Simulation summary

crystal  space group  functional  remark  net magnetic moment μ [μ_B/atom]
Ag2SiO3  P212121, #19  DFT-r2SCAN  -  0.00
Mg4Ga8TiSn3N16  I-4m2  r2SCANh  -  0.00
ReSc3O  Pm-3m, #221  DFT-r2SCAN  -  0.00
Bi8OsSb3S16Br4  P-1  r2SCANh  the magnetic order is undecided  0.00